LDA gives orthorhombic ordered Ga0.2Al0.8P (No. 44) (-1% uniaxial strain parallel to [010]) (remark: doubtful) an electron effective mass m* of 0.32 m_0. PBEsol predicts that a sheet of HfZrSe4 (+3% uniaxial strain along a shortest lattice vector, other dimensions held) has an electron effective mass m* of 0.31 m_0. LDA (VWN) gives trigonal magnesium cadmium zinc oxide MgCdZnO3 (No. 156) ((0001) plane strained biaxially by -3%, remaining dimensions unchanged) an electron effective mass m* of 0.23 m_0. PBE predicts that orthorhombic HgGeSe2 (No. 31) (under biaxial strain of +1.2% in the (001) plane) (remark: doubtful: it relaxed to a cell whose proportions differ from the given one's by over 8%) has an electron effective mass m* of 0.35 m_0. PBEsol predicts that trigonal TiSn3S7Se (No. 156) (remark: doubtful: the gap is so narrow that the bands may be inverted) has an electron effective mass m* of 0.41 m_0. mBJ predicts that monoclinic ordered Sn0.125Si0.875C (No. 8) (remark: doubtful) has an electron effective mass m* of 0.39 m_0. WC predicts that trigonal TiSiC2 (No. 156) has an electron effective mass m* of 0.90 m_0. PBEsol predicts that monoclinic thallium gold copper oxide Tl2AuCuO2 (No. 12) has an electron effective mass m* of 0.44 m_0. LDA predicts that rhombohedral bismuth aluminum oxide BiAlO3 (No. 160) (under biaxial strain of +1.5% in the (0001) plane) has an electron effective mass m* of 0.26 m_0. r²SCAN gives Ba2InNbO6 (P4/mmm) (+1% biaxial strain in the (001) plane) (remark: doubtful) an electron effective mass m* of 0.47 m_0. revPBE gives Li2TaPO6 (R3) an electron effective mass m* of 1.10 m_0. mBJ predicts that delafossite AgTaN2 (R-3m) (+2% biaxial strain in the (0001) plane, other dimensions held) has an electron effective mass m* of 0.49 m_0. PBE predicts that tetragonal barium lead tin oxide Ba2PbSnO6 (No. 87) (pressurized to 6 GPa) has an electron effective mass m* of 0.33 m_0. LDA gives orthorhombic SnGeSi2O8 (No. 44) (under biaxial strain of -1% in the (010) plane) an electron effective mass m* of 0.33 m_0. revTPSS gives a freestanding sheet of W3MoS7Te an electron effective mass m* of 0.37 m_0. PW91 gives tetragonal Ca2TiSiO6 (No. 123) an electron effective mass m* of 0.98 m_0.